DFT results

C14H10Li2O6 (#14); r2SCAN+rVV10; field gradient Vzz (Li) 0.168 ×10²¹ V/m²; field gradient's asymmetry (Li) 0.76; quadrupole coupling size (Li) 0.162 MHz; highest NQR line (Li) 0.089 MHz
Ba5P5I3 (C2/m); r2SCAN+rVV10; states at the Fermi level per eV per atom of its element (Ba 5d) 0.095; states at the Fermi level per eV per atom of its element (P 3p) 0.25; states at the Fermi level per eV per atom of its element (I 5p) 0.007
Ru2Ir3 (P21/m); r2SCAN; wavelength (dip in reflectance) 630 nm; reflectance (dip in reflectance) 63 %
La2Au4Ga3Sb (#115); r2SCAN; interband ε2 (3 eV) 11; interband ε2 (5 eV) 7.7
ZrPtGa (#190); r2SCAN; states at the Fermi level per eV per atom of its element (Zr 4d) 0.61; states at the Fermi level per eV per atom of its element (Pt 5d) 0.16; states at the Fermi level per eV per atom of its element (Ga 4s) 0.017; states at the Fermi level per eV per atom of its element (Ga 4p) 0.18
C5H5Br5 (#14); r2SCAN+rVV10 shifted to the HSE06 gap; refractive index at long wavelengths 1.82; electronic permittivity 3.31; refractive index at 589 nm 1.85; birefringence at long wavelengths 0.075; birefringence at 589 nm 0.083; Abbe number 36
La2NCl2F (Ibam); r2SCAN+SOC; valence spin splitting 0.00 meV; valence spin splitting coefficient α 0.00 eV Å; conduction spin splitting 0.00 meV; conduction spin splitting coefficient α 0.00 eV Å
ScAgAu2 (#59); r2SCAN; states at the Fermi level 0.44 per eV per atom
MoPt2GeSi2 (#26); r2SCAN; states at the Fermi level per eV per atom of its element (Mo 4d) 0.45; states at the Fermi level per eV per atom of its element (Pt 5d) 0.13; states at the Fermi level per eV per atom of its element (Ge 4s) 0.031; states at the Fermi level per eV per atom of its element (Ge 4p) 0.10; states at the Fermi level per eV per atom of its element (Si 3p) 0.12
SrNiAl3 (#62); r2SCAN; electrons per atom (filled shells, Ni 3d) 8.9; band centre from the Fermi level (filled shells, Ni 3d) -2.25 eV; electrons per atom (filled shells, Al 3p) 2.4; band centre from the Fermi level (filled shells, Al 3p) -2.89 eV
C9H17CoN6 (#2); r2SCAN+rVV10; volume 8.8 Å³/atom
MnRhO4 (#14); r2SCAN+U; nearest neighbours (Mn–O) 1.88 Å; nearest neighbours (Rh–O) 1.93 Å
RbK2GaSb2 (#72), Sb-121 Moessbauer spectrometry; r2SCAN+rVV10; isomer shift against InSb (Sb) 0.51 mm/s; quadrupole coupling (Sb) 10.23 mm/s; field gradient Vzz (Sb) -23.3 ×10²¹ V/m²; field gradient's asymmetry (Sb) 0.52
Ra2YbAmO6 (#225); r2SCAN shifted to the HSE06 gap; onset of direct absorption at 10 per μm 4.28 eV; direct absorption at 589 nm 0.00 per μm; efficiency of an ideal solar cell 0.5 μm thick by direct absorption 2.7 %
Tm5NiPb3 (#193); r2SCAN; electrons per atom (filled shells, Pb 6p) 3.1; band centre from the Fermi level (filled shells, Pb 6p) -2.36 eV
Sc4BSeS2 (#119); r2SCAN; volume 17.9 Å³/atom